Computed values

Pb2CdSnSe4 (R3m) by MS-B86bl (remark: doubtful: it includes the strain energy of another functional's geometry) => formation energy per atom -0.42 eV atom⁻¹
MgAu2SiTe4 (I-42m) by r2SCAN => formation energy per atom -0.26 eV atom⁻¹
CuAgB2Se4 (I-4) by HSE06 => formation energy per atom -0.18 eV atom⁻¹
AgHg2InSe2S2 (P1) by TM (remark: doubtful: it includes the strain energy of another functional's geometry) => formation energy per atom -0.23 eV atom⁻¹
SrTlO6Cl (P312) by r2SCAN (remark: doubtful: two programs disagree under PBEsol) => formation energy per atom -0.54 eV atom⁻¹
stannous chloride (SnCl2) (P-3m1) by SevenNet-l3i5 (machine-learned potential) (remark: doubtful: it includes the strain energy of another functional's geometry) => formation energy per atom -1.00 eV atom⁻¹ [measured: SnCl2 (Pnma): formation enthalpy -325 kJ/mol (298 K)]
Zr3VSb2As2 (P-6m2) by SevenNet-0 (machine-learned potential) => formation energy per atom -0.75 eV atom⁻¹
NbCrPt6 (P-6m2) by LDA (remark: doubtful: it includes the strain energy of another functional's geometry) => formation energy per atom -0.38 eV atom⁻¹